Task: estimate the r2SCAN+rVV10 result for TlCoZrSe₃ in P2₁/m.
Answer: mh* along b 1.2 m_e, mh at 15° to the (001) plane normal 6.6 m_e and mh at 15° to [100] 16 m_e

Task: estimate the r2SCAN+rVV10 result for Pd2SBr2 in I41/amd.
Answer: effective hole mass parallel to the ab plane 2.1 m_e and hole effective mass along [001] 0.54 m_e

Q: What does r2SCAN+rVV10 give for Cs₂NpBr₂Cl₄ in I4/mmm?
A: The effective hole mass parallel to the ab plane is 10 m_e and the hole effective mass along [001] is 7.0 m_e.

Task: estimate the r²SCAN result for Sr₃Rh₂O₆ in R-3c.
Answer: effective hole mass parallel to the ab plane 9.3 m_e and hole effective mass along [001] 1.5 m_e